Compound; Method; Valence offset (film less substrate) [eV]; Conduction offset (film less substrate) [eV]
P-4m2 Ga2AsP(100) [zincblende (110)] on P63mc InN(11-20); r²SCAN+rVV10 with HSE06 band edges; 0.932; 2.01